Calculated properties

We ran r²SCAN+U on F6MoSn (No. 2) and found that its ⟨μ_spin(Mo)⟩ including induced moments is 2 Bohr magnetons.

We ran r²SCAN+rVV10 on CsGeKTe3 (No. 2) and found that its Ge–Te nearest-neighbor distance is 2.53 Å, its K–Te nearest-neighbor distance is 3.43 Å and its Cs–Te nearest-neighbor distance is 3.79 Å.